crystal, case, method, remark, result
"hydroxylated α-Al2O3(1-102), with 4.1 terminal OH and 4.1 bridging OH per nm²", "surface Al atom (bonded to 5 O, and to Cl of the adsorbate; 1.7 Å below the adsorbate-free surface's top heavy atom; one of 2 alike) beside intact adsorbed HfCl4, coverage 0.82 per nm²", r2SCAN on r2SCAN+rVV10 geometries, a bond of the surface opens, "Bader charge of Al (ground state) 2.50 e; Bader charge of Al (with the core hole, counting its charge) 2.89 e; range of the initial-state Al 2p3/2 shifts over the like atoms (highest less lowest) 0.14 eV"
AlN(0001) surface with three F atoms per four surface Al atoms, "surface Al atom (bonded to F and 3 N; 1.7 Å below the adsorbate-free surface's top heavy atom) beside intact adsorbed acetic acid, coverage 1.00 per nm²", r2SCAN on r2SCAN+rVV10 geometries, the slab has an unscreened polarization field; a bond of the surface opens, "Bader charge of Al (ground state) 2.43 e; Bader charge of Al (with the core hole, counting its charge) 2.78 e"
AlAs, "C–vacancy complex (C_As–Va_As), charge 0", r²SCAN, -, Bader charge of Al (one atom 4.1 Å from the defect's centre) 1.42 e; Bader charge of As (mean over 5 atoms 5.2 Å from the defect's centre) -1.98 e; Bader charge of Al (one atom 5.8 Å from the defect's centre) 1.99 e; Bader charge of As (one atom 5.9 Å from the defect's centre) -1.99 e
bare Al(111), "surface Al atom (bonded to 9 Al, and to O of the adsorbate; 0.2 Å above the adsorbate-free surface's top heavy atom; one of 2 alike) beside intact adsorbed hexafluoroacetylacetone (enol), coverage 0.91 per nm²", r2SCAN on r2SCAN+rVV10 geometries, -, "Bader charge of Al (ground state) 0.77 e; Bader charge of Al (with the core hole, counting its charge) -0.45 e; range of the initial-state Al 2p3/2 shifts over the like atoms (highest less lowest) 0.32 eV"